Simulation summary

Co-Ni-Cu compound Co$_2$Ni$_5$Cu in Immm
functional: r²SCAN
N(E$_F$): 0.87 per eV per atom

VMnB2 in Pnma
functional: r²SCAN
N(E$_F$): 0.51 per eV per atom

NiZn8Ga2 in C2/m
functional: r²SCAN
N(E$_F$): 0.23 per eV per atom

MgSi$_2$ (magnesium silicide) in R$\bar{3}$m
functional: r²SCAN
N(E$_F$): 0.24 per eV per atom

Ca-Au-Zn compound CaAu$_6$Zn$_4$ in P$\bar{6}$m2
functional: r²SCAN
N(E$_F$): 0.35 per eV per atom

Ca-Pt-Zn compound Ca$_8$Pt$_2$Zn in Cm
functional: r²SCAN
N(E$_F$): 0.71 per eV per atom

rhombohedral Fe$_{17}$Y$_2$
functional: r²SCAN
N(E$_F$): 0.49 per eV per atom

NiPd$_6$Sb (nickel palladium antimonide) in C2/m
functional: r²SCAN
N(E$_F$): 0.41 per eV per atom

Yb-Pt compound Yb$_5$Pt$_3$ in P6$_3$/mcm
functional: r²SCAN
N(E$_F$): 1.00 per eV per atom

C36 MgNi2 in P63/mmc
functional: r²SCAN
N(E$_F$): 0.75 per eV per atom

Mg-Ir-Pd-Sn compound MgIrPdSn in F$\bar{4}$3m
functional: r²SCAN
N(E$_F$): 0.46 per eV per atom

Zr-Zn-In compound Zr$_6$Zn$_5$In in Immm
functional: r²SCAN
N(E$_F$): 0.51 per eV per atom